Relaxed structures from a DFT study of P on C's site at the perfect screw dislocation in SiC (F-43m)

They can include metastable forms and reference structures, such as a clean host or a free molecule. Learned potentials proposed many of the starting structures, and made any amorphous part.

The defect in the dipole's cell (C287PSi288, charge +1), relaxed in r2SCAN:
576
Lattice="16.3671 -15.1168 1.5399 15.8743 15.1168 -1.5401 0 0 12.3218" pbc="T T T"
Si 23.151 7.878 -0.744
C 10.643 7.182 -0.566
C 21.357 7.283 -0.587
Si 10.644 5.298 -0.517
Si 12.424 7.825 -0.462
Si 19.55 10.429 -0.458
C 14.235 4.707 -0.381
C 19.579 4.762 -0.434
Si 16.009 5.357 -0.375
C 16 7.244 -0.409
Si 17.778 7.893 -0.437
C 12.421 9.713 -0.435
C 17.77 9.781 -0.397
Si 14.196 10.363 -0.365
Si 14.261 2.82 -0.272
C 14.176 12.25 -0.255
Si 15.941 12.91 -0.223
C 10.922 -0.393 0.048
Si 31.354 0.308 0.016
C 15.885 14.796 -0.029
Si 4.426 0.369 0.068
Si 22.917 0.544 0.1
C 19.761 -2.813 0.312
Si 10.876 -2.28 0.296
C 4.375 2.249 0.298
Si 27.717 2.816 0.332
Si 21.529 -2.166 0.378
C 25.936 2.166 0.434
C 9.127 -2.989 0.524
Si 6.149 2.866 0.504
Si 9.094 -4.815 0.603
C 6.144 4.753 0.583
C 23.401 -5.356 0.671
Si 24.06 5.362 0.703
C 24.064 7.242 0.743
C 7.283 -5.359 0.843
Si 7.939 5.332 0.817
C 7.944 7.223 0.773
Si 25.199 -4.789 0.929
C 22.251 4.819 0.94
Si 9.742 7.811 0.934
C 25.182 -2.866 1.014
Si 22.237 2.979 1.034
Si 20.46 7.915 0.991
C 20.459 9.803 1.037
Si 5.423 -2.135 1.145
C 8.271 -0.462 1.121
C 9.805 2.142 1.075
C 11.553 4.68 1.068
Si 13.331 5.324 1.134
Si 18.681 5.388 1.114
C 13.323 7.211 1.095
C 18.678 7.273 1.087
Si 15.101 7.859 1.132
Si 11.525 10.335 1.093
C 3.65 -2.797 1.202
Si 26.969 -2.261 1.212
C 20.487 2.259 1.225
Si 11.576 2.792 1.178
C 16.907 4.737 1.175
C 15.092 9.746 1.167
Si 16.867 10.398 1.169
C 15.162 2.193 1.306
Si 16.926 2.851 1.283
C 16.84 12.284 1.282
C 26.891 -0.375 1.48
C 18.723 -0.294 1.544
Si 1.758 0.341 1.548
Si 9.947 0.265 1.462
Si 15.218 0.307 1.51
Si 20.44 0.364 1.473
C 13.47 -0.352 1.556
C 5.32 -0.255 1.576
Si 28.692 0.286 1.555
C 15.416 -12.921 1.748
Si 13.516 -2.236 1.747
Si 17.183 -12.265 1.771
C 17.077 -2.835 1.768
Si 18.837 -2.178 1.786
C 28.614 2.167 1.813
Si 3.478 2.876 1.841
C 17.157 -10.378 1.879
Si 13.585 -9.783 1.917
Si 18.933 -9.734 1.941
Si 15.347 -7.254 1.92
C 15.334 -5.369 1.883
Si 17.107 -4.721 1.882
C 11.753 -2.888 1.852
C 11.803 -10.422 1.984
C 13.569 -7.9 1.956
C 18.926 -7.846 1.967
C 20.705 -5.318 2.016
Si 11.763 -4.771 1.959
Si 8.181 -2.248 2.01
Si 9.985 -7.279 2.124
Si 20.708 -7.211 2.065
C 9.985 -5.404 2.123
Si 22.495 -4.702 2.147
C 22.504 -2.79 2.051
Si 7 0.444 2.106
C 7.054 2.308 2.097
Si 24.984 2.827 2.118
C 24.979 4.708 2.168
Si 23.153 7.889 2.338
Si 6.376 -4.691 2.447
C 8.86 4.694 2.43
C 26.114 -5.427 2.478
C 6.385 -2.791 2.54
Si 23.083 0.475 2.546
C 23.171 2.334 2.515
Si 8.86 2.801 2.495
Si 21.351 5.418 2.518
C 10.641 7.196 2.516
C 21.358 7.293 2.502
Si 24.298 -2.261 2.582
C 19.577 4.769 2.65
Si 10.647 5.307 2.564
Si 12.424 7.831 2.618
Si 17.777 7.891 2.644
C 12.417 9.719 2.646
Si 19.549 10.424 2.622
C 27.88 -2.892 2.736
C 14.231 4.702 2.7
Si 16.006 5.355 2.706
C 15.999 7.241 2.672
C 17.769 9.778 2.683
Si 14.194 10.366 2.716
Si 2.731 -2.174 2.807
Si 29.648 -2.239 2.842
C 12.481 2.158 2.782
C 17.824 2.229 2.846
Si 14.253 2.814 2.81
Si 19.584 2.887 2.761
C 14.17 12.254 2.826
Si 15.937 12.911 2.859
C 29.61 -0.352 3.039
C 21.418 -0.253 3.026
Si 12.531 0.277 3.046
Si 17.851 0.342 3.048
C 10.73 -0.376 3.134
C 2.634 -0.291 3.055
C 16.114 -0.322 3.08
Si 26.075 0.276 3.136
Si 31.361 0.309 3.082
Si 4.369 0.36 3.14
C 15.877 14.797 3.056
C 18.079 -12.89 3.29
Si 14.515 -12.295 3.324
C 14.416 -2.866 3.304
Si 16.175 -2.207 3.273
C 14.482 -10.408 3.433
Si 16.26 -9.759 3.428
C 18.015 -5.337 3.449
Si 14.437 -4.75 3.415
C 19.766 -2.799 3.39
Si 10.833 -2.252 3.377
Si 21.534 -2.139 3.45
C 4.374 2.251 3.379
Si 27.705 2.802 3.419
C 19.829 -10.357 3.488
C 16.247 -7.872 3.461
Si 12.671 -7.281 3.514
Si 18.025 -7.227 3.49
C 12.665 -5.399 3.484
Si 19.793 -4.694 3.511
C 24.392 -0.46 3.452
C 25.93 2.149 3.524
Si 10.898 -9.797 3.572
Si 21.609 -9.729 3.628
C 10.89 -7.92 3.619
C 21.608 -7.846 3.637
C 9.045 -2.818 3.6
Si 6.138 2.922 3.594
C 23.407 -5.365 3.747
Si 9.064 -4.739 3.68
C 6.14 4.783 3.67
Si 23.4 -7.253 3.797
Si 24.054 5.352 3.782
C 24.061 7.236 3.82
C 7.279 -5.34 3.925
Si 7.943 5.341 3.898
C 7.945 7.229 3.854
Si 25.218 -4.826 3.989
C 22.256 4.772 4.017
Si 9.74 7.819 4.025
C 25.251 -2.993 4.06
Si 22.254 2.894 4.102
C 11.548 4.669 4.148
Si 20.454 7.916 4.075
C 20.451 9.798 4.121
Si 5.424 -2.156 4.223
C 9.786 2.115 4.177
Si 13.329 5.319 4.215
Si 18.677 5.388 4.197
C 13.322 7.209 4.174
C 18.675 7.273 4.169
Si 15.101 7.859 4.212
C 15.093 9.746 4.246
Si 11.522 10.334 4.181
Si 16.869 10.399 4.249
C 3.65 -2.807 4.28
Si 27.003 -2.284 4.29
C 20.487 2.255 4.3
Si 11.566 2.777 4.266
C 16.905 4.738 4.257
C 15.161 2.193 4.385
Si 16.923 2.853 4.364
C 16.843 12.287 4.36
C 27.049 -0.393 4.538
Si 20.516 0.373 4.528
C 13.466 -0.355 4.606
C 5.261 -0.29 4.633
C 18.764 -0.285 4.611
Si 1.758 0.341 4.639
Si 15.212 0.306 4.575
Si 28.747 0.279 4.627
Si 6.981 0.417 4.621
Si 9.9 0.24 4.72
C 15.417 -12.922 4.827
Si 13.511 -2.24 4.816
Si 17.183 -12.266 4.851
C 11.748 -2.895 4.91
C 17.082 -2.831 4.851
Si 18.845 -2.17 4.865
C 28.624 2.162 4.891
Si 3.478 2.875 4.924
C 17.157 -10.38 4.959
Si 13.582 -9.786 5
Si 18.933 -9.736 5.021
C 13.569 -7.901 5.038
C 18.925 -7.849 5.047
Si 15.348 -7.255 5.002
C 15.336 -5.368 4.966
Si 11.761 -4.776 5.027
Si 17.11 -4.719 4.964
C 11.8 -10.43 5.068
Si 20.706 -7.218 5.143
C 20.7 -5.329 5.094
C 22.487 -2.824 5.106
C 24.381 -0.469 5.14
Si 9.982 -7.284 5.186
C 9.981 -5.406 5.172
Si 22.487 -4.716 5.216
C 7.044 2.239 5.154
Si 24.957 2.807 5.186
C 24.968 4.697 5.248
Si 8.174 -2.3 5.268
Si 23.15 7.877 5.418
Si 6.365 -4.705 5.536
Si 24.294 -2.305 5.473
C 8.851 4.687 5.508
C 26.109 -5.416 5.574
C 6.366 -2.819 5.643
C 8.263 -0.471 5.608
C 23.157 2.255 5.596
Si 8.84 2.793 5.573
Si 10.644 5.298 5.643
Si 21.352 5.408 5.583
C 10.644 7.182 5.592
C 21.356 7.283 5.577
C 19.577 4.764 5.728
Si 12.424 7.825 5.698
Si 17.777 7.894 5.726
C 12.422 9.713 5.725
Si 19.55 10.43 5.704
C 27.88 -2.898 5.834
Si 19.587 2.881 5.834
C 14.235 4.707 5.781
Si 16.008 5.358 5.787
C 16 7.245 5.754
C 17.77 9.782 5.766
Si 14.196 10.363 5.796
Si 2.736 -2.168 5.886
Si 29.646 -2.242 5.931
C 12.498 2.162 5.864
C 17.823 2.227 5.924
Si 14.26 2.821 5.891
C 14.177 12.249 5.905
Si 15.942 12.91 5.938
Si 26.029 0.246 6.021
C 29.608 -0.355 6.137
C 2.665 -0.285 6.14
C 21.362 -0.294 6.105
Si 12.614 0.277 6.124
Si 17.858 0.341 6.113
Si 23.077 0.431 6.097
C 15.888 14.796 6.13
C 10.921 -0.394 6.21
C 16.106 -0.32 6.156
Si 31.356 0.307 6.174
Si 4.427 0.369 6.228
C 18.078 -12.89 6.372
Si 14.516 -12.294 6.404
C 14.407 -2.862 6.383
Si 16.171 -2.206 6.351
C 14.483 -10.41 6.513
Si 16.259 -9.76 6.508
C 16.247 -7.874 6.541
C 18.014 -5.342 6.529
Si 14.432 -4.748 6.495
C 19.766 -2.812 6.47
Si 10.875 -2.281 6.458
Si 21.534 -2.16 6.516
C 4.376 2.249 6.458
Si 27.69 2.784 6.487
C 19.829 -10.356 6.57
Si 12.665 -7.28 6.595
Si 18.024 -7.229 6.57
C 12.656 -5.394 6.565
Si 19.792 -4.701 6.59
C 25.904 2.117 6.578
Si 10.887 -9.8 6.651
Si 21.608 -9.722 6.719
C 10.88 -7.912 6.698
C 21.609 -7.839 6.722
C 9.127 -2.99 6.686
Si 6.149 2.866 6.665
C 6.144 4.752 6.744
C 23.403 -5.351 6.826
Si 9.094 -4.816 6.764
Si 23.403 -7.246 6.878
Si 24.06 5.353 6.86
C 7.944 7.222 6.932
C 24.063 7.236 6.903
C 7.282 -5.359 7.005
Si 7.939 5.332 6.977
Si 25.192 -4.762 7.06
C 25.181 -2.838 7.126
C 22.256 4.791 7.088
Si 9.74 7.813 7.086
C 9.805 2.142 7.236
Si 22.253 2.935 7.163
C 11.553 4.681 7.229
C 18.678 7.273 7.249
Si 20.46 7.913 7.153
C 20.458 9.802 7.199
Si 11.521 10.335 7.249
Si 5.423 -2.135 7.306
C 8.27 -0.462 7.282
Si 11.575 2.792 7.34
C 16.907 4.738 7.337
Si 13.331 5.324 7.296
Si 18.68 5.387 7.276
C 13.322 7.212 7.257
Si 15.1 7.86 7.294
C 15.09 9.747 7.329
Si 16.866 10.398 7.331
C 3.65 -2.796 7.364
Si 26.97 -2.258 7.361
C 20.492 2.25 7.377
Si 16.925 2.851 7.445
C 16.838 12.284 7.444
C 15.162 2.194 7.468
C 26.888 -0.377 7.589
Si 9.947 0.265 7.623
Si 20.473 0.358 7.604
C 13.469 -0.352 7.718
C 5.319 -0.255 7.738
C 18.744 -0.294 7.695
Si 1.759 0.34 7.708
Si 15.218 0.307 7.672
Si 28.684 0.281 7.69
C 15.415 -12.923 7.909
Si 17.181 -12.266 7.932
C 17.08 -2.835 7.929
Si 13.515 -2.237 7.909
Si 18.842 -2.178 7.942
C 17.156 -10.38 8.039
C 15.334 -5.371 8.044
Si 17.108 -4.722 8.042
C 11.753 -2.889 8.014
C 28.606 2.161 7.97
Si 3.478 2.874 8.001
C 11.792 -10.442 8.144
Si 13.576 -9.793 8.078
Si 18.932 -9.735 8.101
C 13.566 -7.906 8.116
C 18.925 -7.848 8.128
Si 15.345 -7.258 8.08
Si 11.763 -4.772 8.119
Si 20.707 -7.214 8.224
C 20.704 -5.322 8.177
C 22.508 -2.803 8.205
Si 8.18 -2.248 8.172
Si 9.983 -7.283 8.284
C 9.984 -5.406 8.284
Si 22.494 -4.711 8.303
Si 6.999 0.444 8.268
C 7.054 2.308 8.258
Si 24.979 2.814 8.261
C 24.979 4.699 8.327
Si 23.089 0.467 8.547
Si 23.154 7.884 8.497
C 26.111 -5.424 8.619
Si 6.376 -4.692 8.608
C 8.859 4.694 8.591
C 6.385 -2.792 8.702
Si 24.306 -2.299 8.686
C 23.176 2.316 8.664
Si 8.86 2.801 8.656
Si 10.646 5.309 8.724
Si 21.357 5.403 8.668
C 10.638 7.2 8.675
C 21.36 7.283 8.659
C 19.58 4.763 8.808
C 15.998 7.241 8.833
Si 12.421 7.832 8.778
Si 17.776 7.891 8.805
C 12.413 9.722 8.806
C 17.769 9.777 8.845
Si 19.548 10.423 8.783
C 27.877 -2.891 8.893
C 12.48 2.158 8.943
Si 19.59 2.879 8.913
C 14.231 4.702 8.862
Si 16.006 5.355 8.867
Si 14.191 10.367 8.877
Si 2.73 -2.174 8.969
Si 29.648 -2.238 8.999
C 17.828 2.226 9.004
Si 14.253 2.814 8.972
C 14.166 12.256 8.987
Si 15.935 12.912 9.02
C 29.609 -0.351 9.184
C 2.633 -0.292 9.217
C 16.12 -0.322 9.238
C 21.447 -0.259 9.172
Si 12.531 0.277 9.207
Si 17.861 0.34 9.2
Si 26.126 0.285 9.227
Si 31.361 0.308 9.236
C 15.873 14.798 9.216
C 10.73 -0.377 9.295
Si 4.368 0.36 9.301
Si 16.177 -2.208 9.433
C 24.428 -0.478 9.377
C 18.079 -12.891 9.45
Si 14.508 -12.299 9.482
C 14.417 -2.867 9.464
Si 10.833 -2.252 9.537
C 4.373 2.25 9.54
C 14.478 -10.412 9.593
C 19.828 -10.36 9.649
Si 16.256 -9.762 9.588
C 16.244 -7.875 9.621
C 12.665 -5.401 9.645
C 18.013 -5.34 9.609
Si 14.437 -4.751 9.575
C 19.77 -2.803 9.55
Si 21.537 -2.145 9.594
Si 27.706 2.802 9.576
Si 10.894 -9.803 9.73
Si 12.67 -7.283 9.674
Si 18.023 -7.23 9.651
Si 19.791 -4.699 9.67
C 25.929 2.142 9.676
Si 21.608 -9.733 9.789
C 10.889 -7.924 9.779
C 21.605 -7.851 9.798
Si 9.064 -4.741 9.841
C 9.045 -2.819 9.761
Si 6.137 2.921 9.756
C 6.139 4.781 9.832
C 23.402 -5.375 9.909
Si 24.056 5.349 9.938
Si 23.398 -7.262 9.957
C 7.944 7.226 10.017
C 24.062 7.233 9.98
C 7.278 -5.343 10.086
Si 25.221 -4.854 10.136
Si 7.942 5.338 10.06
C 25.25 -3.02 10.202
C 22.26 4.766 10.173
Si 9.74 7.815 10.188
Si 20.456 7.912 10.232
C 9.785 2.115 10.338
Si 22.257 2.887 10.255
C 11.547 4.671 10.309
C 13.321 7.21 10.335
C 18.676 7.27 10.328
C 20.452 9.795 10.28
Si 11.52 10.332 10.344
C 3.65 -2.808 10.442
Si 27.007 -2.29 10.449
Si 5.424 -2.156 10.384
Si 11.565 2.777 10.427
C 16.907 4.736 10.416
Si 13.328 5.32 10.375
Si 18.68 5.385 10.355
Si 15.1 7.859 10.372
C 15.091 9.747 10.407
Si 16.868 10.399 10.41
C 15.163 2.193 10.545
C 20.492 2.25 10.458
Si 16.926 2.851 10.522
C 16.842 12.287 10.521
C 27.06 -0.385 10.683
Si 15.215 0.305 10.732
Si 20.521 0.371 10.672
C 13.468 -0.355 10.765
C 5.261 -0.29 10.794
C 18.769 -0.288 10.765
Si 1.756 0.34 10.8
Si 28.766 0.281 10.775
Si 6.981 0.416 10.783
Si 9.9 0.24 10.881
C 15.415 -12.923 10.985
Si 17.182 -12.267 11.01
C 17.084 -2.832 11.011
Si 13.511 -2.24 10.976
Si 18.847 -2.172 11.024
C 17.155 -10.382 11.119
C 15.336 -5.369 11.126
Si 17.109 -4.72 11.124
C 11.749 -2.895 11.07
C 28.627 2.166 11.051
Si 3.477 2.874 11.085
C 11.799 -10.431 11.229
Si 13.581 -9.787 11.16
Si 18.93 -9.74 11.181
C 13.568 -7.902 11.199
C 18.92 -7.855 11.208
Si 15.347 -7.255 11.162
Si 11.761 -4.776 11.187
P 24.354 -0.43 11.213
Si 9.982 -7.285 11.346
Si 20.7 -7.229 11.304
C 9.981 -5.407 11.332
C 20.686 -5.344 11.256
C 22.463 -2.862 11.283
C 7.043 2.239 11.316
Si 22.466 -4.75 11.379
Si 8.174 -2.3 11.429
Si 24.961 2.815 11.359
C 24.969 4.701 11.41
C 26.106 -5.419 11.74
Si 6.366 -4.706 11.696
Si 24.283 -2.527 11.683
Si 8.84 2.793 11.735
C 8.85 4.686 11.67
Si 21.353 5.409 11.741
C 6.367 -2.82 11.804
C 8.264 -0.471 11.769
C 23.14 2.305 11.796
C 27.873 -2.896 11.999
Si 2.736 -2.168 12.047
C 12.499 2.162 12.024
Si 19.588 2.879 11.994
Si 29.643 -2.24 12.094
C 17.825 2.225 12.084
C 29.6 -0.352 12.304
C 2.663 -0.285 12.301
C 16.107 -0.321 12.314
C 21.303 -0.294 12.295
Si 12.615 0.277 12.284
Si 17.858 0.339 12.271
Si 26.187 0.346 12.253
C 18.077 -12.89 12.532
C 14.408 -2.861 12.544
Si 16.171 -2.206 12.511
Si 14.52 -12.292 12.564
C 14.485 -10.407 12.674
C 19.828 -10.357 12.731
Si 16.26 -9.759 12.669
C 16.246 -7.874 12.702
Si 18.023 -7.23 12.732
C 12.657 -5.393 12.726
C 18.011 -5.343 12.691
Si 14.433 -4.748 12.656
Si 10.891 -9.795 12.811
Si 12.667 -7.277 12.755
Si 19.787 -4.704 12.753
Si 21.607 -9.725 12.88
C 10.88 -7.909 12.859
C 21.607 -7.842 12.883
Si 23.402 -7.252 13.042
